Calculations on the intermediate of water-mediated Si-Ge bond cleavage in Si(GeH3)(SiH3)(OH)-GeH3 (SiGe cluster model) in aqueous solution (3 further explicit waters, in pure water, direct path with no adduct; at this point: with the bond broken and a new group on the center) with ωB97M-V/SMD//B3LYP-D4 yield an IAO-derived charge of the silicon center of 1.07 e and a leaving-germanium IAO charge of -0.35 e.

Calculations on third intermediate, HF2⁻(aq) cleavage of Si-Ge in SiH2(GeH3)-GeH3 (cluster model of SiGe) (6 further explicit waters, etchant at 1 mol/L, associative path; at this point: with the bond broken and a new group on the center) with ωB97M-V/SMD//B3LYP-D4 yield an IAO-derived charge of the silicon center of 0.98 e and a leaving-germanium IAO charge of -0.40 e.

Calculations on the second intermediate in the aqueous cleavage of the Si-Ge bond of Si(OH)3-GeH3 (a cluster model of SiGe) by F⁻ with NH4⁺ (3 further explicit waters, etchant at 1 mol/L, its parts already together, associative path; at this point: with the bond broken and a new group on the center) with ωB97M-V/SMD//B3LYP-D4 yield an IAO-derived charge of the silicon center of 1.99 e, a leaving-germanium IAO charge of -0.36 e and a Si-F Wiberg bond order (new bond) of 0.61.

Calculations on the third intermediate in the aqueous cleavage of the Si-Ge bond of SiH2(GeH3)-GeH3 (a cluster model of SiGe) by F⁻ (6 further explicit waters, etchant at 1 mol/L, associative path; at this point: with the bond broken and a new group on the center) with ωB97M-V/SMD//B3LYP-D4 yield an IAO-derived charge of the silicon center of 0.94 e and a leaving-germanium IAO charge of -0.39 e.

Calculations on the third transition state in the aqueous cleavage of the Si-Si bond of SiF3-SiF3 (a cluster model of silicon) by OH⁻ (3 further explicit waters, etchant at 1 mol/L, associative path; at this point: Si-O forms) with ωB97M-V/SMD//B3LYP-D4 (remark: the vibrations don't confirm a saddle) yield an IAO-derived charge of the silicon center of 2.10 e, a leaving-silicon IAO charge of 0.96 e and a Wiberg bond index of the forming Si–O bond of 0.08.